When the gas-phase dissociative ionization e⁻ + LaCl3(NCMe) → LaCl3⁺ + MeCN + 2 e⁻ (NCMe: acetonitrile) is calculated with r²SCAN-D4//ωB97X-D3(BJ) (remark: not checked against measurements), the thermodynamic energy threshold E_thr at 0 K is 10.99 eV.
When Mn on Al's site in α-Al2O3 (R-3c) is calculated with DD-RSH-CAM (remark: this charge state isn't settled), the Mn–O nearest-neighbour bond length for charge -1 is 1.99 Å and the Mn displacement from the ideal lattice site, charge state -1 is 0.18 Å.